Simulation summary

a mean-field microkinetic model on rev-vdW-DF2 (worse than guessing on published processes) run on thermal Ir ALD process (precursor: Ir(CH2CHCHCH2)(C5H5), reactant: N2H4, substrate: Ir(111)), doses: 10 Pa for 2 s then 100 Pa for 10 s, with 5 s purges (remark: this model missed its lab check; the model has no sink for the precursor's carbon, so any that stays limits growth; no growth of Ir, with solid C favoured; that may be false, as this functional puts deposition too far uphill) finished: net number of Ir atoms deposited per unit area per cycle at 200 °C = 0.00 atoms/nm², net number of Ir atoms deposited per unit area per cycle at 300 °C = 0.074 atoms/nm²